DFT results

formula; symmetry; functional; ab-plane hole mass [m0]; effective mass of holes in the c direction [m0]
RbNdTeSe; R3m; r2SCAN+rVV10; 0.46; 3.1